Simulation summary

crystal; space group; method; remark; formation energy [eV/atom]
Y5InTe4; I4/m; HSE06; doubtful: it includes the strain energy of another functional's geometry; -1.39
Br6K2Os; C2/m; HSE06; -; -1.08
ε-Au3In; -; OFR2; doubtful: it includes the strain energy of another functional's geometry; -0.14
Ga2MoTi3; Cmmm; PBEsol; -; -0.48
CHf2Mg; R-3m; TM; doubtful: it includes the strain energy of another functional's geometry; -0.56
Co5Rh4; I4/mmm; rev-vdW-DF2; doubtful: it includes the strain energy of another functional's geometry; 0.07
Ni3PtAg5; Imm2; HSE06; doubtful: it includes the strain energy of another functional's geometry; 0.02
Ag6CdHg2S6Se6Sn3; P1; PET-OMAD-S (machine-learned potential); -; -0.23